We ran DFT-LDA on alpha-AlCuCl4 and found that its depth of absorption at 30.4 nm by TDDFT is 128.7 nm, its depth of absorption at 58.4 nm by TDDFT is 10.7 nm, its reflectance at 30.4 nm by TDDFT is 0.29 %, its reflectance at 58.4 nm by TDDFT is 7.8 % and its depth of absorption at 30.4 nm over that at 58.4 nm is 12.0. We ran DFT-LDA on RbBS8 (C2, No. 5) and found that its depth of absorption at 30.4 nm by TDDFT is 152.2 nm, its depth of absorption at 58.4 nm by TDDFT is 13.5 nm, its reflectance at 30.4 nm by TDDFT is 0.32 %, its reflectance at 58.4 nm by TDDFT is 9.1 % and its depth of absorption at 30.4 nm over that at 58.4 nm is 11.3. When BeHSCl (Cc) is calculated with DFT-LDA, the depth of absorption at 30.4 nm by TDDFT is 293.6 nm, the depth of absorption at 58.4 nm by TDDFT is 13.5 nm, the reflectance at 30.4 nm by TDDFT is 0.28 %, the reflectance at 58.4 nm by TDDFT is 10.6 % and the depth of absorption at 30.4 nm over that at 58.4 nm is 21.7. We ran DFT-LDA on KSi2P3 (P-4m2, No. 115) and found that its depth of absorption at 30.4 nm by TDDFT is 97.2 nm, its depth of absorption at 58.4 nm by TDDFT is 27.0 nm, its reflectance at 30.4 nm by TDDFT is 0.34 %, its reflectance at 58.4 nm by TDDFT is 5.0 % and its depth of absorption at 30.4 nm over that at 58.4 nm is 3.6. We ran DFT (r2SCAN) on tungsten aluminum boride (WAl3B8) (P6/mmm, No. 191) and found that its depth of absorption at 30.4 nm by TDDFT is 50.1 nm, its depth of absorption at 58.4 nm by TDDFT is 9.3 nm, its reflectance at 30.4 nm by TDDFT is 0.54 % and its reflectance at 58.4 nm by TDDFT is 38.9 %. We ran DFT (r2SCAN) on rhenium ruthenium aluminum silicide (Re8RuAl2Si3) (P4mm, No. 99) and found that its depth of absorption at 30.4 nm by TDDFT is 37.1 nm, its depth of absorption at 58.4 nm by TDDFT is 5.8 nm, its reflectance at 30.4 nm by TDDFT is 0.44 % and its reflectance at 58.4 nm by TDDFT is 37.1 %. When LiPS2 (Cc, No. 9) is calculated with DFT-LDA, the depth of absorption at 30.4 nm by TDDFT is 383.0 nm, the depth of absorption at 58.4 nm by TDDFT is 21.3 nm, the reflectance at 30.4 nm by TDDFT is 0.21 %, the reflectance at 58.4 nm by TDDFT is 9.7 % and the depth of absorption at 30.4 nm over that at 58.4 nm is 18.0. We ran DFT-LDA on cubic MgRbCl3 and found that its depth of absorption at 30.4 nm by TDDFT is 106.9 nm, its depth of absorption at 58.4 nm by TDDFT is 9.5 nm, its reflectance at 30.4 nm by TDDFT is 0.42 %, its reflectance at 58.4 nm by TDDFT is 10.1 % and its depth of absorption at 30.4 nm over that at 58.4 nm is 11.2. We ran DFT-LDA on BeHCl (P2_12_12_1, No. 19) and found that its depth of absorption at 30.4 nm by TDDFT is 254.9 nm, its depth of absorption at 58.4 nm by TDDFT is 13.5 nm, its reflectance at 30.4 nm by TDDFT is 0.32 %, its reflectance at 58.4 nm by TDDFT is 8.7 % and its depth of absorption at 30.4 nm over that at 58.4 nm is 18.9. We ran DFT (r2SCAN) on rhombohedral AlBiO3 (R3c, No. 161) and found that its depth of absorption at 30.4 nm by TDDFT is 16.0 nm, its depth of absorption at 58.4 nm by TDDFT is 8.6 nm, its reflectance at 30.4 nm by TDDFT is 0.73 % and its reflectance at 58.4 nm by TDDFT is 15.6 %. We ran DFT-LDA on PbEuCl4 (P4/mmm) and found that its depth of absorption at 30.4 nm by TDDFT is 36.8 nm, its depth of absorption at 58.4 nm by TDDFT is 12.7 nm, its reflectance at 30.4 nm by TDDFT is 0.39 %, its reflectance at 58.4 nm by TDDFT is 4.7 % and its depth of absorption at 30.4 nm over that at 58.4 nm is 2.9. When magnesium oxide (MgO) is calculated with DFT-LDA, the depth of absorption at 30.4 nm by TDDFT is 32.6 nm, the depth of absorption at 58.4 nm by TDDFT is 7.9 nm, the reflectance at 30.4 nm by TDDFT is 0.36 %, the reflectance at 58.4 nm by TDDFT is 18.5 % and the depth of absorption at 30.4 nm over that at 58.4 nm is 4.1.